First-principles data

rock-salt KBr (Fm-3m), holes by r2SCAN with spin–orbit coupling => Seebeck coefficient at 600 K (doping 1e+18 per cm³) 752 μV/K, Seebeck coefficient at 600 K (doping 1e+19 per cm³) 553 μV/K, Seebeck coefficient at 600 K (doping 1e+20 per cm³) 357 μV/K, Seebeck coefficient at 600 K (doping 1e+21 per cm³) 174 μV/K